First-principles data

* Li2TaNbSe6 in R-3: DFT-PBEsol (remark: doubtful) DOS near EF (about ±0.2 eV) 0.136 states/eV per atom